Computed values

B1 ZnO, (110) surface plane, 9.0 Å thick film by DFT-r2SCAN -> avg. NN distance rNN 2.046 Å, film thickness (nucleus to nucleus) 7.450 Å, minimum interatomic distance 2.023 Å
rhombohedral LiInS2 [R3m], (11-20) surface plane, 3.8 Å thick film by DFT-PBEsol -> avg. NN distance rNN 2.442 Å, film thickness (nucleus to nucleus) 2.413 Å, minimum interatomic distance 2.429 Å
RuIr [R-3m], (11-20) surface, 8.1 Å film by DFT-PBEsol -> avg. NN distance rNN 2.569 Å, film thickness (nucleus to nucleus) 6.480 Å, minimum interatomic distance 2.541 Å
monoclinic AlNbO4, (100) surface plane, 11.6 Å thick film by DFT-PBEsol -> avg. NN distance rNN 1.861 Å, film thickness (nucleus to nucleus) 10.18 Å, minimum interatomic distance 1.782 Å
AgInS2 [P3m1], (11-20) surface, 4.1 Å film by DFT-PBEsol -> avg. NN distance rNN 2.397 Å, film thickness (nucleus to nucleus) 2.984 Å, minimum interatomic distance 2.387 Å
rock salt RbBr [Fm-3m], (110) surface plane, 9.9 Å thick film by DFT-r2SCAN -> avg. NN distance rNN 3.373 Å, film thickness (nucleus to nucleus) 7.241 Å, minimum interatomic distance 3.365 Å
trigonal ZrSSe [P3m1], 2D sheet, 5-layer by PBE+D3(BJ) -> avg. NN distance rNN 2.596 Å, thickness between the outermost atoms 26.63 Å, average layer-to-layer distance 5.893 Å
rhombohedral ScNbC2 [R-3m], (11-20) surface plane, 6.4 Å thick film by DFT-PBEsol -> avg. NN distance rNN 2.082 Å, film thickness (nucleus to nucleus) 4.706 Å, minimum interatomic distance 2.020 Å
rhombohedral GaSbSe2Te [R3m], 2D sheet, 3-layer by PBE+D3(BJ) -> avg. NN distance rNN 2.731 Å, thickness between the outermost atoms 25.46 Å, average layer-to-layer distance 9.358 Å
orthorhombic ordered Ga0.4Al0.6As0.2Sb0.8 [Imm2], (100) surface plane, 4.3 Å thick film by DFT-PBE -> avg. NN distance rNN 2.589 Å, film thickness (nucleus to nucleus) 3.419 Å, minimum interatomic distance 2.421 Å
hexagonal Pt2B [P63/mmc], (10-10) surface plane, 5.1 Å thick film by DFT-PBE -> avg. NN distance rNN 2.069 Å, film thickness (nucleus to nucleus) 4.037 Å, minimum interatomic distance 2.063 Å
trigonal MnFeNi [P3m1], (11-20) surface plane, 3.7 Å thick film by DFT-PBEsol (remark: doubtful) -> avg. NN distance rNN 2.235 Å, film thickness (nucleus to nucleus) 2.310 Å, minimum interatomic distance 2.122 Å